DFT results

[r²SCAN] lithium chromium oxide LiCr2O4 (space group P21/c): largest atomic moment = 2.12 μB, magnetisation = 0.89 T, size of the spin polarisation at Fermi level = 100 %, lead of parallel spins over the best other order = 22 meV per magnetic atom
[r2SCAN+U] NaFeTcCl6 (space group C2): volume = 23.4 Å³ per atom
[r2SCAN+rVV10] Tl4PbTe3 (space group R-3m): density = 8.48 g/cm³, energy above competing phases = 34 meV/atom, cohesive energy = 2.86 eV/atom; vs lab value: Tl4PbTe3 (tetragonal, I4/mcm): density 9.07 g/cm³ (experimental density)
[r²SCAN] europium aluminum uranium oxide Eu2AlUO6 (space group Fm-3m): magnetic moment = 1.50 μB per atom
[r²SCAN] potassium manganese oxide KMn3O6 (space group P2/m): magnetic moment = 0.00 μB per atom
[r²SCAN] Li2AgTl (space group F-43m): density = 7.45 g/cm³, energy above competing phases = -1 meV/atom, cohesive energy = 2.25 eV/atom, states at Fermi level = 0.31 per eV per atom
[r²SCAN] alpha-BiB3O6 (space group C2): formation energy = -2.29 eV per atom
[r2SCAN+rVV10] rubidium manganese zinc arsenide RbMn2Zn2As3 (space group R-3m): formation energy = -0.47 eV per atom